Calculated properties

| formula | system | method | remark | core-level Hf 4f7/2 binding-energy shift (relative to the substrate's own line) [eV] | initial-state part of the Hf 4f7/2 shift (relative to the substrate's own line) [eV] | final-state (screening) part of the Hf 4f7/2 shift (relative to the substrate's own line) [eV] |
|---|---|---|---|---|---|---|
| amorphous HfO₂ with 6.7 OH groups/nm² | surface Hf atom (bonded to 6 O, and to O of the adsorbate; 3.2 Å below the adsorbate-free surface's top heavy atom) beside intact adsorbed AlMe2(OiPr), surface coverage 0.84 nm⁻² | r²SCAN ΔSCF on r²SCAN+rVV10 geometries | its lab check passed, but had no case like this; one small patch, and a learned potential made the glass; less sure for a transition metal in a compound | 0.33 | 0.27 | 0.06 |